DFT results

HSE06-D3(BJ)//r2SCAN+rVV10 with a ωB97M-V cluster correction predicts that the etch step (*Si)3Si• + IF5(g) → (*Si)3SiF + IF4(g) (the dangling bond taking F from IF5) on H-terminated Si(111) (one H per surface Si atom) (1.15 nm² cell) (remark: not checked against measurements) has an E_ads = E(surface + reactant) − E(surface) − E(reactant) of -0.23 eV and a reaction energy from separated reactants to separated products of -1.82 eV.

HSE06-D3(BJ)//r2SCAN+rVV10 predicts that the etch step *GaF + HF(g) → *GaF-F + H (on 1 O), where F is shared with In (HF splitting its H-F bond; once the site has reacted with 1 HF) on unpassivated surface of amorphous InGaZnO₄ (at a site with one Ga that starts bonded to O at 1.87, O at 1.89, O at 1.90, O at 1.94 and F at 2.20 Å, 1.16 nm² cell) (remark: not checked against measurements; one patch of a glass that a learned potential made; the reference surface relaxed to a lower form) has an E_ads = E(surface + reactant) − E(surface) − E(reactant) of -0.61 eV.